Au₆Mg₅Cu₃ [Amm2] was studied in PET-MAD-S 1.6 (machine-learned potential) (remark: doubtful: the cell and its end members may not have kept one structure), where its E_mix (ref. Au₃Mg₄ and Au₃Cu₄, both I4/mmm) equals -12.95 meV/atom.